DFT (PBEsol) gives cubic CCo3Sc (Pm-3m, #221) (constrained to the ScRh3C lattice) a mean density of states in a window of roughly ±0.2 eV centred on EF of 0.825 states/eV per atom, a spin polarization near the Fermi level of 3.56 % and a largest single-site spin moment (m_max) of 0.982 μ_B.

r2SCAN+SOC gives tetragonal Ag8Al (I4/mmm, #139) (-3% biaxial strain parallel to (110)) a mean density of states in a window of roughly ±0.2 eV centred on EF of 0.264 states/eV per atom and a mean in-plane stress (negative in compression) of -3.167 GPa.

HSE06 hybrid DFT gives trigonal S2Te4Ti3 (P3m1, #156) (at 6 GPa) (remark: doubtful: the average over energy may be far from the value at the Fermi level itself, and can even change the other way) a mean density of states in a window of roughly ±0.2 eV centred on EF of 0.280 states/eV per atom.

mBEEF gives orthorhombic ordered Ba0.5Sr0.5Ag2GeSi (Amm2, #38) (+1.5% biaxial strain parallel to (001)) a mean density of states in a window of roughly ±0.2 eV centred on EF of 0.330 states/eV per atom.

OFR2 gives SrMgCu2Zn2 (P-3m1) a mean density of states in a window of roughly ±0.2 eV centred on EF of 0.436 states/eV per atom.

r2SCAN meta-GGA gives rhombohedral Al3AsInN3 (R3m, #160) a mean density of states in a window of roughly ±0.2 eV centred on EF of 0.115 states/eV per atom.

r2SCAN meta-GGA gives YNiHgGe2 (I-4m2) (+2.25% biaxial strain in the (001) plane, other dimensions held) a mean density of states in a window of roughly ±0.2 eV centred on EF of 0.266 states/eV per atom, a strain energy per atom of 12.05 meV per atom and a mean in-plane stress (negative in compression) of 4.290 GPa.

HSE06 hybrid DFT predicts that cubic Mo3Pd (Pm-3n, #223) has a mean density of states in a window of roughly ±0.2 eV centred on EF of 0.688 states/eV per atom.

r2SCAN meta-GGA gives cubic AgCu5 (F-43m, #216) a mean density of states in a window of roughly ±0.2 eV centred on EF of 0.311 states/eV per atom, a ħω_p (directional average) of 7.107 eV and a product of resistivity and electron mean free path, averaged over directions of 9.147 10⁻¹⁶ Ω m².

MS-PBEl gives trigonal Al3NiTi2 (P3m1, #156) a mean density of states in a window of roughly ±0.2 eV centred on EF of 0.664 states/eV per atom.

OFR2 predicts that tetragonal Al2MoNb (P4/mmm, #123) has a mean density of states in a window of roughly ±0.2 eV centred on EF of 0.648 states/eV per atom and an average band velocity magnitude at EF of 5.439 10⁵ m/s.

DFT (PBEsol) predicts that cubic CuMo6Pt (Pm-3, #200) has a mean density of states in a window of roughly ±0.2 eV centred on EF of 0.845 states/eV per atom, a shear modulus (VRH average) of 112.3 GPa, a Young's modulus (Voigt–Reuss–Hill average) of 296.3 GPa, a single-crystal elastic constant C11 of 507.6 GPa, a single-crystal elastic constant C12 of 156.5 GPa and a single-crystal elastic constant C44 of 82.58 GPa.